Calculated properties

Task: estimate the r²SCAN result for RbYOSe (#25).
Answer: mean electron mass 0.41 electron masses

Task: estimate the MS2 result for Cu2GaAlO4 (C2/m).
Answer: mean electron mass 0.53 electron masses

Q: What does GGA-PBEsol give for Ba2AlTaO6 (#123) (under biaxial strain of -2% in the (100) plane) (remark: doubtful)?
A: The mean electron mass is 0.41 electron masses.

Task: estimate the GGA-PBEsol result for GeSn2N4 (#11) (uniaxial strain ε = -1.5% along [001]).
Answer: mean electron mass 0.13 electron masses

Q: What does rSCAN give for LaYO3 (#156)?
A: The mean electron mass is 1.01 electron masses.

Task: estimate the GGA-PBE result for YBiAlN3 (#44) (at a pressure of 4 GPa).
Answer: mean electron mass 2.18 electron masses

Task: estimate the rSCAN result for wurtzite MgTe (under biaxial strain of -0.75% in the (0001) plane).
Answer: mean electron mass 0.19 electron masses

Task: estimate the vdW-DF-C09 result for BrF3 (#36) (under biaxial strain of +1% in the (001) plane) (remark: doubtful: it relaxed to a cell whose proportions differ from the given one's by over 8%).
Answer: mean electron mass 1.45 electron masses

Q: What does GGA-PBE give for MgZn2O3 (#186)?
A: The mean electron mass is 0.22 electron masses.

Q: What does rSCAN give for cubic double perovskite Sr2GaSbO6 (+2% (110) biaxial strain, out-of-plane dimension fixed)?
A: The mean electron mass is 0.20 electron masses.

Task: estimate the SCAN result for Al3AsSb2 (Cc) (remark: doubtful).
Answer: mean electron mass 0.34 electron masses

Task: estimate the GGA-PBE result for LaLuAl2O6 (R32) (-2.4% biaxial strain in the (0001) plane).
Answer: mean electron mass 1.42 electron masses